Calculated properties

[HSE06] Mn2Pt5Zn (Pbam), (100) surface, 10.9 Å film: net spin moment = 1.23 μB per atom
[PBEsol] (100)-oriented Y2ScAu2 surface (P4/mbm), 11.9 Å thick film: calculated energy gap = 0.00 eV
[HSE06] NaAuC2 (P4/mmm): calculated energy gap = 2.02 eV
[r2SCAN] Mg2Ir2Si (C2/m), Au atom occupying an Ir lattice site (Au_{Ir}), site fraction 1/12: density of states within about 0.4 eV of the Fermi energy = 0.348 states/eV per atom
[PBEsol+U] Ti4CN3 (Cmmm): density of states within about 0.4 eV of the Fermi energy = 0.355 states/eV per atom
[PBEsol] Ca4Ag16BiSb3 (P-43m): formation enthalpy = -0.25 eV/atom
[HSE06] Ca2ScPt7P3 (I-4m2), neutral Pt-on-P antisite (4-fold site), 26-atom cell: density of states within about 0.4 eV of the Fermi energy = 0.310 states/eV per atom
[rev-vdW-DF2] Sn2S3Te (C2/m), two-dimensional crystal, 2L: electron affinity = 5.55 eV
[r2SCAN] (001)-oriented Nb8W2Mo surface (C2/m), 12.2 Å thick film (remark: doubtful: it includes the strain energy of another functional's geometry): γ_surf = 2.95 J m-2
[r2SCAN] Zr2Ag2Si3Ge (P-4m2): V/N = 17.3 Å^3/atom
[MACE-MPA-0 (machine-learned potential)] GaAl2C (P63/mmc): Hill shear modulus = 36.98 GPa, Young's modulus (Voigt–Reuss–Hill average) = 96.92 GPa, elastic constant C11 = 175.6 GPa, elastic constant C12 = 58.22 GPa, elastic constant C13 = 26.27 GPa, elastic constant C33 = 194.7 GPa
[r2SCAN] L11 PtCu, Bi atom occupying a Cu lattice site (Bi_{Cu}), site fraction 1/16: density of states within about 0.4 eV of the Fermi energy = 0.469 states/eV per atom
[HSE06] Ba2FeNbO6 (Fm-3m) (remark: not the ground state): highest spin magnetic moment among all atomic sites = 4.228 Bohr magnetons
[r2SCAN] Cd3Zn3S2Se4 (Pm): V/N = 24.5 Å^3/atom
[EAM (force field)] ZrPd2Al5 (I4/mmm) (remark: doubtful: it relaxed to a cell whose proportions differ from the given one's by over 8%): K0 = 94 GPa
[rVV10] TiPt4Se5Te5 (P3m1), Br atom occupying a Te lattice site (Br_{Te}) (site 2 of 5), site fraction 1/15: density of states within about 0.4 eV of the Fermi energy = 0.459 states/eV per atom, spin polarisation of the electronic states near the Fermi level = 6.48 %, net magnetic moment of the simulation cell (spin only) = 0.426 Bohr magnetons, highest spin magnetic moment among all atomic sites = 0.150 Bohr magnetons
[PBEsol] TaCrGaC (P-3m1): lowest zone-center optical phonon frequency (negative if imaginary) = 80.58 cm⁻¹
[r2SCAN] Li2SrAsH (Cmcm), neutral vacant H site (Va_{H}), calculated in a cell of 40 atoms: net magnetic moment of the simulation cell (spin only) = 1 Bohr magnetons, highest spin magnetic moment among all atomic sites = 0.055 Bohr magnetons
[r2SCAN] K2SiP2 (Ibam), Na atom occupying a K lattice site (Na_{K}), site fraction 1/12: calculated largest gap near EF = 1.488 eV, calculated gap between the highest occupied and lowest unoccupied levels = 1.488 eV
[PBEsol] Ti2NbPd9 (P4/mmm), neutral Pd vacancy (site 4 of 4), 48-atom cell: density of states within about 0.4 eV of the Fermi energy = 1.059 states/eV per atom
[HSE06+D3(BJ)] Sn3TeSe8 (R-3m): calculated minimum direct energy gap = 1.220 eV
[PBEsol] LiCNS (Pnma), (010) surface, 9.1 Å film: calculated minimum direct energy gap = 3.691 eV
[r2SCAN] Ba4PbSn3O12 (Im-3m), Cr substituting for Sn, 1 in 6: unit-cell edge length a = 8.292 Å, average distance from the dopant site to its 6 nearest neighbors = 1.980 Å, relative variation of the volume per atom = -1.736 %
[PBEsol] TaNbV2O10 (P1), neutral O vacancy (site 7 of 10), 28-atom cell (remark: doubtful: it relaxed to a cell whose proportions differ from the given one's by over 8%): net magnetic moment of the simulation cell (spin only) = 2 Bohr magnetons, highest spin magnetic moment among all atomic sites = 0.448 Bohr magnetons
[r2SCAN] Pt3S2Se4, Cl atom occupying a Se lattice site (Cl_{Se}) (site 1 of 2) in a sheet, site fraction 1/12: unit-cell edge length a = 3.626 Å, lattice constant b = 18.99 Å, separation of the outermost nuclei along the surface normal = 3.158 Å, average distance from the dopant site to its 3 nearest neighbors = 2.653 Å, areal strain based on area per atom = -0.181 %
[r²SCAN+rVV10] AgC2S2O6F6 (P-1), two-dimensional crystal, 2L: cleaving energy = 0.16 J m-2
[PBEsol+DMFT] (100)-oriented VW surface (Cmmm), 7.7 Å thick film: largest lasting magnetic moment of any d shell in the paramagnetic regime = 1.198 Bohr magnetons, largest equal-time local magnetic moment of any d shell = 2.253 Bohr magnetons, QP mass enhancement = 1.592
[HSE03] HgZn3STe3 (Amm2), neutral Zn-on-Hg antisite defect (Zn_{Hg}), calculated in a cell of 32 atoms: calculated largest gap near EF = 0.903 eV, calculated gap between the highest occupied and lowest unoccupied levels = 0.903 eV
[HSE06] HfZr2Ag, (110) film, about 9 Å thick, with Ti for the outermost Zr: calculated energy gap = 0.00 eV
[HSE06] In4Sn3O12 (P1), Mg atom occupying an In lattice site (Mg_{In}) (site 3 of 4), site fraction 1/8: unit-cell edge length a = 6.093 Å, lattice constant b = 6.255 Å, c-axis length = 6.267 Å, average distance from the dopant site to its 6 nearest neighbors = 2.150 Å, relative variation of the volume per atom = -0.585 %
[HSEsol] (110)-oriented Ca3PbH2 surface (Cmcm), 20.8 Å thick film: electron affinity = 2.71 eV
[HSE06] WNi7 (P-6m2), Mn substituting for Ni (site 3 of 3), 1 in 21 (remark: doubtful: the cell isn't fully relaxed): substitutional energy = -2.82 eV